4H-carborundum, Mn_Si defect, 4H polytype, charge -2, spin 5/2, on the hexagonal site of Si, about C3v symmetry, nucleus: C with 4 Si at 1.86 to 1.90 Å, 4.78 Å from the atom with the most spin, mean of 9 alike
functional: DD-PBE0 on HSE06 geometries
isotropic HFCC for ¹³C: 2.13 MHz
¹³C anisotropic hyperfine parameter b (A∥ = a + 2b): 0.34 MHz
spin density integrated over the atom's Voronoi cell: 0.010 electrons

carbon in Fd-3m, V_C–H_i center, charge 0, spin 3/2, about C3v symmetry, nucleus: C with 4 C at 1.54 Å, 2.52 Å from the atom with the most spin, mean of 3 alike, the higher in isotropic coupling's size of 2 such
functional: HSE06
remark: a state with opposed spins is lower; not HSE06's ground state
isotropic HFCC for ¹³C: 4.13 MHz
¹³C anisotropic hyperfine parameter b (A∥ = a + 2b): -0.43 MHz
spin density integrated over the atom's Voronoi cell: 0.014 electrons
s-orbital spin population in the atom's PAW sphere: 0.002 electrons
Np↑ − Np↓ in the atom's PAW sphere: 0.009 electrons

alpha-quartz silicon(IV) oxide, C_Si defect, charge -1, spin 1/2, about C1 symmetry, nucleus: C with 3 O at 1.33 to 1.36 Å, part of the defect and with the most spin
functional: r2SCAN on HSE06 geometries
remark: this charge is never the stable one; in a test radical the isotropic part was over 25% off the all-electron value
isotropic HFCC for ¹³C: 477 MHz
¹³C anisotropic hyperfine parameter b (A∥ = a + 2b): 74.8 MHz